Relaxed structures from a DFT study of the reaction GaCH3(g) → GaCH3* (adsorption of a growth species) on H-covered InN(000-1)

They can include metastable forms and reference structures, such as a clean host or a free molecule. Learned potentials proposed many of the starting structures, and made any amorphous part.

A slab (CGaH30In48N51), relaxed in r2SCAN+rVV10 with the first 45 atoms held:
131
Lattice="12.2549 0 0 -6.1275 10.6131 0 0 0 27.5" pbc="T T F"
H 3.659 0.852 6
H 9.687 2.743 6
H -1.092 3.481 6
H -2.468 4.389 6
H 3.56 6.281 6
H 5.036 7.019 6
H 3.659 7.927 6
H -2.567 9.818 6
H -1.092 10.556 6
N 4.085 0 6.337
N -2.042 3.538 6.337
N 4.085 7.075 6.337
H 10.213 0 6.707
H 1.021 1.769 6.707
H 7.149 1.769 6.707
H 4.085 3.538 6.707
H 1.021 5.307 6.707
H 7.149 5.307 6.707
H -2.043 7.075 6.707
H -5.106 8.844 6.707
H 1.021 8.844 6.707
In 4.085 0 8.457
In 10.213 0 8.457
In 1.021 1.769 8.457
In 7.149 1.769 8.457
In -2.042 3.538 8.457
In 4.085 3.538 8.457
In 1.021 5.307 8.457
In 7.149 5.307 8.457
In -2.043 7.075 8.457
In 4.085 7.075 8.457
In -5.106 8.844 8.457
In 1.021 8.844 8.457
N 2.042 0 9.145
N 8.17 0 9.145
N -1.021 1.769 9.145
N 5.106 1.769 9.145
N 2.042 3.538 9.145
N 8.17 3.538 9.145
N -1.021 5.307 9.145
N 5.106 5.307 9.145
N -4.085 7.075 9.145
N 2.042 7.075 9.145
N -1.021 8.844 9.145
N 5.106 8.844 9.145
In 2.045 -0.001 11.302
In 5.107 1.768 11.302
In 11.227 1.777 11.305
In 2.039 3.548 11.281
In 8.186 3.542 11.3
In -1.023 5.309 11.312
In 5.105 5.317 11.305
In -4.075 7.069 11.289
In 2.041 7.079 11.312
In -1.021 8.846 11.301
In 5.095 8.836 11.299
In 2.045 10.603 11.29
N 4.087 0 12.011
N 10.217 0 12.014
N 1.023 1.776 11.997
N 7.158 1.771 11.988
N -2.037 3.543 12.039
N 4.081 3.542 12
N 1.021 5.309 12.028
N 7.15 5.303 12.011
N -2.037 7.084 12.037
N 4.079 7.075 12.034
N 1.013 8.845 12.037
N 7.144 8.837 11.986
In 1.018 1.785 14.133
In 7.196 1.776 14.124
In 4.07 3.547 14.137
In 7.114 8.801 14.121
In -2.038 10.604 14.149
In -2.029 3.554 14.194
In 1.009 5.324 14.178
In 7.16 5.279 14.157
In -2.03 7.096 14.192
In 4.058 7.077 14.186
In 0.995 8.846 14.192
In 4.103 10.596 14.161
N 5.129 1.783 14.804
N -4.112 10.596 14.795
N 8.181 -0.001 14.898
N -0.999 1.756 14.889
N 2.042 3.535 14.945
N 8.178 3.529 14.915
N -1.018 5.33 14.924
N 5.107 5.285 14.882
N 2.018 7.084 14.922
N 8.165 7.064 14.898
N 5.105 8.833 14.916
N -1.041 8.876 14.989
In 5.226 1.762 16.894
In -4.146 10.486 16.882
In -1.041 1.835 17.024
In 5.088 5.414 17.005
In 8.169 7.02 17.023
In 2.094 10.599 17.023
In 8.312 3.524 17.075
In 1.997 3.616 17.061
In -1.066 5.274 17.085
In 2.089 7.103 17.081
In 5.041 8.73 17.077
In -1.089 8.961 17.149
N 3.968 0.18 17.725
N 7.199 1.761 17.709
N 7.126 5.241 17.716
N 7.126 8.783 17.709
N 4.152 10.612 17.715
N -1.971 3.525 17.812
N 0.997 5.354 17.767
N 4.055 7.018 17.824
N -2.055 7.114 17.757
N 0.995 8.883 17.754
N 1.286 1.705 17.946
N 3.931 3.168 18.032
H 10.25 0.019 18.738
H 7.142 1.749 18.73
H 7.117 5.28 18.739
H -5.086 8.832 18.729
H 0.736 1.71 18.811
H 4.249 3.755 18.808
H 1.007 5.342 18.789
H -2.092 7.074 18.779
H 1.05 8.892 18.776
Ga 3.188 1.49 18.926
C 3.021 1.48 20.872
H 2.585 0.54 21.215
H 2.387 2.301 21.21
H 4.002 1.588 21.337

A slab (CGaH30In48N51), relaxed in r2SCAN+rVV10 with the first 45 atoms held:
131
Lattice="12.2549 0 0 -6.1275 10.6131 0 0 0 27.5" pbc="T T F"
H 3.659 0.852 6
H 9.687 2.743 6
H -1.092 3.481 6
H -2.468 4.389 6
H 3.56 6.281 6
H 5.036 7.019 6
H 3.659 7.927 6
H -2.567 9.818 6
H -1.092 10.556 6
N 4.085 0 6.337
N -2.042 3.538 6.337
N 4.085 7.075 6.337
H 10.213 0 6.707
H 1.021 1.769 6.707
H 7.149 1.769 6.707
H 4.085 3.538 6.707
H 1.021 5.307 6.707
H 7.149 5.307 6.707
H -2.043 7.075 6.707
H -5.106 8.844 6.707
H 1.021 8.844 6.707
In 4.085 0 8.457
In 10.213 0 8.457
In 1.021 1.769 8.457
In 7.149 1.769 8.457
In -2.042 3.538 8.457
In 4.085 3.538 8.457
In 1.021 5.307 8.457
In 7.149 5.307 8.457
In -2.043 7.075 8.457
In 4.085 7.075 8.457
In -5.106 8.844 8.457
In 1.021 8.844 8.457
N 2.042 0 9.145
N 8.17 0 9.145
N -1.021 1.769 9.145
N 5.106 1.769 9.145
N 2.042 3.538 9.145
N 8.17 3.538 9.145
N -1.021 5.307 9.145
N 5.106 5.307 9.145
N -4.085 7.075 9.145
N 2.042 7.075 9.145
N -1.021 8.844 9.145
N 5.106 8.844 9.145
In 2.046 0 11.304
In 8.17 0 11.29
In -1.026 1.776 11.307
In 5.105 1.766 11.304
In 2.043 3.538 11.289
In 8.179 3.539 11.308
In -1.025 5.299 11.308
In 5.103 5.314 11.308
In -4.085 7.075 11.29
In 2.051 7.075 11.307
In -1.023 8.848 11.303
In 5.102 8.837 11.308
N 4.085 0 12.014
N 10.213 0 12
N 1.021 1.768 12.001
N 7.148 1.77 12.003
N -2.042 3.538 12.03
N 4.086 3.537 12.003
N 1.021 5.307 12.001
N 7.149 5.306 12.003
N -2.041 7.077 12.002
N 4.085 7.075 12.029
N -5.106 8.845 12.002
N 1.02 8.844 12.002
In 4.083 0.003 14.164
In 10.226 0 14.153
In 1.014 1.765 14.151
In 7.152 1.778 14.154
In -2.042 3.539 14.195
In 4.092 3.543 14.153
In 1.016 5.317 14.154
In 7.144 5.295 14.156
In -2.036 7.073 14.151
In 4.085 7.074 14.193
In 1.023 8.836 14.151
In 7.141 8.847 14.152
N 2.04 0.001 14.872
N -1.014 1.759 14.879
N 5.108 1.77 14.87
N 2.042 3.537 14.869
N 8.16 3.538 14.882
N -1.015 5.321 14.878
N 5.113 5.295 14.879
N -4.084 7.075 14.87
N 2.029 7.076 14.878
N -1.021 8.847 14.874
N 5.112 8.853 14.875
N 2.045 10.612 14.865
In 8.18 -0.001 16.997
In 5.111 1.748 17.014
In 11.194 1.835 17.046
In 2.041 3.538 17
In -1.056 5.238 17.044
In 5.07 5.376 17.048
In 2.123 7.069 17.046
In 8.167 7.07 17.001
In 5.06 8.772 17.044
In -1.037 8.877 17.013
In -4.05 10.597 17.018
In 8.258 3.54 17.055
N 4.091 0.014 17.748
N 1.025 1.757 17.674
N 7.161 1.772 17.652
N -2.032 3.54 17.746
N 4.089 3.535 17.663
N 1.02 5.308 17.675
N 7.148 5.3 17.676
N -2.037 7.08 17.676
N 4.084 7.072 17.744
N 1.018 8.839 17.664
N 7.138 8.84 17.665
N 4.095 10.611 17.673
H 7.1 1.727 18.673
H 1.028 1.767 18.696
H 4.097 3.507 18.686
H 1.029 5.292 18.697
H 7.154 5.317 18.698
H -2.051 7.077 18.698
H -5.1 8.837 18.686
H 1.017 8.873 18.686
H 4.072 10.611 18.694
Ga 4.377 0.233 19.712
H -3.347 8.828 20.074
H -4.253 10.351 20.218
C -3.326 9.837 20.507
H -3.315 9.751 21.595

A slab (CGaH30In48N51), relaxed in r2SCAN+rVV10 with the first 45 atoms held:
131
Lattice="12.2549 0 0 -6.1275 10.6131 0 0 0 27.5" pbc="T T F"
H 3.659 0.852 6
H 9.687 2.743 6
H -1.092 3.481 6
H -2.468 4.389 6
H 3.56 6.281 6
H 5.036 7.019 6
H 3.659 7.927 6
H -2.567 9.818 6
H -1.092 10.556 6
N 4.085 0 6.337
N -2.042 3.538 6.337
N 4.085 7.075 6.337
H 10.213 0 6.707
H 1.021 1.769 6.707
H 7.149 1.769 6.707
H 4.085 3.538 6.707
H 1.021 5.307 6.707
H 7.149 5.307 6.707
H -2.043 7.075 6.707
H -5.106 8.844 6.707
H 1.021 8.844 6.707
In 4.085 0 8.457
In 10.213 0 8.457
In 1.021 1.769 8.457
In 7.149 1.769 8.457
In -2.042 3.538 8.457
In 4.085 3.538 8.457
In 1.021 5.307 8.457
In 7.149 5.307 8.457
In -2.043 7.075 8.457
In 4.085 7.075 8.457
In -5.106 8.844 8.457
In 1.021 8.844 8.457
N 2.042 0 9.145
N 8.17 0 9.145
N -1.021 1.769 9.145
N 5.106 1.769 9.145
N 2.042 3.538 9.145
N 8.17 3.538 9.145
N -1.021 5.307 9.145
N 5.106 5.307 9.145
N -4.085 7.075 9.145
N 2.042 7.075 9.145
N -1.021 8.844 9.145
N 5.106 8.844 9.145
In 2.051 0.001 11.308
In 8.17 0 11.29
In -1.025 1.777 11.307
In 5.102 1.761 11.307
In 2.042 3.538 11.289
In 8.178 3.538 11.307
In -1.026 5.301 11.308
In 5.105 5.31 11.303
In -4.084 7.076 11.29
In 2.046 7.076 11.304
In 5.104 8.841 11.303
In -1.027 8.852 11.308
N 4.084 0 12.031
N 10.214 -0.001 12.001
N 1.021 1.769 12.002
N 7.148 1.77 11.999
N -2.042 3.538 12.029
N 4.086 3.539 12.001
N 1.021 5.308 12.003
N 7.148 5.307 12.002
N -2.042 7.076 12.003
N 4.085 7.075 12.014
N 1.021 8.843 12.003
N 7.147 8.845 12.003
In 4.084 0 14.195
In 10.219 0.006 14.151
In 1.015 1.76 14.153
In 7.142 1.781 14.151
In -2.041 3.539 14.193
In 4.093 3.534 14.151
In 1.014 5.311 14.153
In 7.15 5.299 14.152
In -2.03 7.078 14.156
In 4.084 7.072 14.164
In 1.011 8.843 14.154
In -5.107 8.851 14.152
N 8.17 0.003 14.863
N -1.015 1.757 14.878
N 5.111 1.781 14.879
N 2.043 3.538 14.869
N 8.159 3.539 14.875
N -1.014 5.318 14.879
N 5.107 5.304 14.872
N -4.085 7.077 14.87
N 2.041 7.076 14.87
N -1.016 8.836 14.883
N 5.104 8.843 14.875
N -4.1 10.611 14.878
In 2.118 0.004 17.044
In 8.165 0.011 16.994
In 5.068 1.701 17.046
In -1.056 1.843 17.046
In 2.043 3.537 17
In 8.256 3.534 17.043
In -1.063 5.241 17.048
In 5.102 5.345 17.019
In -4.078 7.076 17.001
In 2.059 7.091 17.015
In 5.085 8.815 17.013
In -1.068 8.92 17.056
N 4.077 0.009 17.746
N 10.217 0.001 17.663
N 1.02 1.767 17.675
N 7.145 1.78 17.672
N -2.039 3.539 17.744
N 4.093 3.548 17.674
N 1.023 5.312 17.665
N 7.158 5.3 17.664
N -2.037 7.079 17.677
N 7.141 8.847 17.676
N 1.013 8.855 17.651
N 4.07 7.074 17.752
H 1.03 1.783 18.697
H 7.157 1.76 18.694
H 4.083 3.544 18.696
H 1.041 5.332 18.687
H 7.153 5.315 18.686
H -2.054 7.075 18.698
H 1.085 8.827 18.671
H 7.15 8.836 18.698
H 4.059 10.595 18.684
Ga 3.745 7.23 19.717
H 6.293 6.83 20.051
H 5.408 5.298 20.242
C 5.41 6.364 20.508
H 5.495 6.441 21.593

A slab (CGaH30In48N51), relaxed in r2SCAN+rVV10 with the first 45 atoms held:
131
Lattice="12.2549 0 0 -6.1275 10.6131 0 0 0 27.5" pbc="T T F"
H 3.659 0.852 6
H 9.687 2.743 6
H -1.092 3.481 6
H -2.468 4.389 6
H 3.56 6.281 6
H 5.036 7.019 6
H 3.659 7.927 6
H -2.567 9.818 6
H -1.092 10.556 6
N 4.085 0 6.337
N -2.042 3.538 6.337
N 4.085 7.075 6.337
H 10.213 0 6.707
H 1.021 1.769 6.707
H 7.149 1.769 6.707
H 4.085 3.538 6.707
H 1.021 5.307 6.707
H 7.149 5.307 6.707
H -2.043 7.075 6.707
H -5.106 8.844 6.707
H 1.021 8.844 6.707
In 4.085 0 8.457
In 10.213 0 8.457
In 1.021 1.769 8.457
In 7.149 1.769 8.457
In -2.042 3.538 8.457
In 4.085 3.538 8.457
In 1.021 5.307 8.457
In 7.149 5.307 8.457
In -2.043 7.075 8.457
In 4.085 7.075 8.457
In -5.106 8.844 8.457
In 1.021 8.844 8.457
N 2.042 0 9.145
N 8.17 0 9.145
N -1.021 1.769 9.145
N 5.106 1.769 9.145
N 2.042 3.538 9.145
N 8.17 3.538 9.145
N -1.021 5.307 9.145
N 5.106 5.307 9.145
N -4.085 7.075 9.145
N 2.042 7.075 9.145
N -1.021 8.844 9.145
N 5.106 8.844 9.145
In 2.051 0.001 11.308
In 8.17 0 11.29
In -1.024 1.776 11.308
In 5.103 1.761 11.308
In 2.042 3.537 11.29
In 8.178 3.537 11.307
In -1.026 5.3 11.308
In 5.104 5.31 11.303
In -4.085 7.076 11.29
In 2.046 7.075 11.304
In 5.105 8.841 11.304
In -1.026 8.851 11.307
N 4.085 0 12.03
N 10.213 -0.001 12.003
N 1.021 1.768 12.003
N 7.149 1.769 12.001
N -2.043 3.538 12.029
N 4.086 3.539 12.002
N 1.021 5.307 12.002
N 7.147 5.306 12.001
N -2.042 7.076 12.001
N 4.085 7.076 12.014
N -5.107 8.845 12.003
N 1.021 8.843 12.001
In 4.084 0 14.194
In 10.219 0.005 14.154
In 1.016 1.757 14.156
In 7.143 1.779 14.153
In -2.043 3.537 14.193
In 4.091 3.535 14.151
In 1.014 5.309 14.152
In 7.149 5.299 14.152
In -2.03 7.075 14.153
In 4.084 7.078 14.165
In 1.013 8.84 14.151
In -5.103 8.853 14.154
N 2.032 0 14.882
N 8.169 -0.001 14.868
N -1.015 1.758 14.878
N 5.112 1.782 14.876
N 2.043 3.537 14.869
N 8.156 3.538 14.877
N -1.015 5.316 14.876
N 5.106 5.308 14.874
N -4.084 7.074 14.867
N 2.04 7.076 14.871
N -1.014 8.834 14.878
N 5.108 8.846 14.869
In 8.168 0 17
In 5.071 1.697 17.043
In -1.059 1.841 17.049
In 2.038 3.531 17.001
In 8.248 3.532 17.045
In -1.067 5.236 17.045
In 5.083 5.337 17.015
In -4.078 7.074 16.999
In 2.078 7.059 17.017
In 5.108 8.828 17.015
In -1.062 8.91 17.046
In 2.129 0.002 17.054
N 4.094 0 17.745
N 10.214 0.001 17.659
N 1.019 1.762 17.676
N 7.145 1.771 17.674
N 4.089 3.537 17.675
N 10.208 3.538 17.743
N 1.012 5.302 17.665
N 7.141 5.302 17.667
N -2.034 7.073 17.673
N 4.091 7.09 17.747
N -5.096 8.846 17.655
N 1.025 8.831 17.673
H 1.026 1.779 18.697
H 7.155 1.754 18.695
H 4.075 3.531 18.696
H 1.034 5.294 18.687
H 7.144 5.328 18.689
H -2.056 7.073 18.695
H 1.029 8.842 18.695
H 7.097 8.81 18.676
H 4.097 10.575 18.681
Ga 4.322 7.373 19.711
H 2.928 5.191 19.989
H 1.908 6.613 20.3
C 2.889 6.161 20.5
H 2.97 6 21.576

A slab (CGaH30In48N51), relaxed in r2SCAN+rVV10 with the first 45 atoms held:
131
Lattice="12.2549 0 0 -6.1275 10.6131 0 0 0 27.5" pbc="T T F"
H 3.659 0.852 6
H 9.687 2.743 6
H -1.092 3.481 6
H -2.468 4.389 6
H 3.56 6.281 6
H 5.036 7.019 6
H 3.659 7.927 6
H -2.567 9.818 6
H -1.092 10.556 6
N 4.085 0 6.337
N -2.042 3.538 6.337
N 4.085 7.075 6.337
H 10.213 0 6.707
H 1.021 1.769 6.707
H 7.149 1.769 6.707
H 4.085 3.538 6.707
H 1.021 5.307 6.707
H 7.149 5.307 6.707
H -2.043 7.075 6.707
H -5.106 8.844 6.707
H 1.021 8.844 6.707
In 4.085 0 8.457
In 10.213 0 8.457
In 1.021 1.769 8.457
In 7.149 1.769 8.457
In -2.042 3.538 8.457
In 4.085 3.538 8.457
In 1.021 5.307 8.457
In 7.149 5.307 8.457
In -2.043 7.075 8.457
In 4.085 7.075 8.457
In -5.106 8.844 8.457
In 1.021 8.844 8.457
N 2.042 0 9.145
N 8.17 0 9.145
N -1.021 1.769 9.145
N 5.106 1.769 9.145
N 2.042 3.538 9.145
N 8.17 3.538 9.145
N -1.021 5.307 9.145
N 5.106 5.307 9.145
N -4.085 7.075 9.145
N 2.042 7.075 9.145
N -1.021 8.844 9.145
N 5.106 8.844 9.145
In 2.051 0.001 11.302
In 8.172 0.001 11.291
In -1.025 1.776 11.302
In 5.107 1.766 11.303
In 2.042 3.537 11.291
In 8.174 3.541 11.303
In -1.025 5.306 11.303
In 5.103 5.309 11.303
In -4.085 7.077 11.291
In 2.046 7.074 11.303
In -1.02 8.849 11.303
In 5.103 8.838 11.302
N 4.088 0.001 12.024
N 10.219 0.001 12.012
N 1.019 1.765 12.012
N 7.152 1.772 12.012
N -2.043 3.541 12.023
N 4.086 3.536 12.012
N 1.019 5.306 12.012
N 7.146 5.309 12.012
N -2.041 7.08 12.012
N 4.085 7.075 12.024
N 1.024 8.843 12.012
N -5.109 8.851 12.012
In 4.114 -0.001 14.17
In 1.011 1.752 14.152
In 7.152 1.789 14.159
In 4.1 3.523 14.159
In -2.058 3.563 14.17
In 1.001 5.313 14.159
In 7.128 5.299 14.159
In 4.07 7.049 14.171
In -2.027 7.088 14.159
In 1.025 8.823 14.159
In -5.116 8.859 14.153
In 4.103 10.612 14.152
N 8.188 -0.001 14.874
N 5.123 1.771 14.908
N 11.231 1.771 14.901
N 2.032 3.52 14.875
N 8.158 3.55 14.908
N -1.028 5.322 14.908
N 5.1 5.289 14.909
N -4.095 7.091 14.875
N 2.03 7.061 14.909
N -1.005 8.84 14.908
N 5.104 8.84 14.902
N -4.083 10.612 14.902
In 2.311 0.002 17.008
In 8.192 0.003 16.977
In -1.155 2.002 17.007
In 2.034 3.523 16.976
In -4.094 7.096 16.977
In 4.975 8.615 17.009
In 5.131 1.701 17.069
In 8.219 3.595 17.069
In -1.093 5.294 17.069
In 5.035 5.323 17.07
In 2.092 7.023 17.07
In -0.997 8.916 17.069
N 7.219 1.772 17.717
N 4.052 3.478 17.718
N 0.986 5.249 17.718
N 7.115 5.369 17.717
N -2.075 7.138 17.717
N 1.092 8.846 17.717
N 4.185 0.002 17.86
N 10.445 0 17.893
N 0.906 1.572 17.893
N -2.091 3.626 17.86
N 4.036 6.992 17.86
N -5.223 9.049 17.896
H 7.221 1.744 18.74
H 4.028 3.49 18.741
H 1.009 5.234 18.741
H 7.138 5.384 18.74
H -2.099 7.125 18.74
H 1.093 8.874 18.74
Ga 0.001 0.005 18.812
H 1.166 2.026 18.779
H 7.291 8.593 18.781
H 3.794 10.609 18.779
C 0.001 0.025 20.759
H 1.022 0.098 21.138
H 11.686 0.88 21.127
H 5.677 9.724 21.149
